Sn_Ti substitutional defect at the (113) twin boundary in C54-type TiSi2, Ti-site substitution at a distance of 3.5 Å from the boundary plane, 0.72 nm² per solute atom, lattice parameters ordered a < b < c
functional: r²SCAN
remark: not checked against measurements
energy of the segregated solute minus that of the solute on a substitutional site in bulk TiSi2: -0.18 eV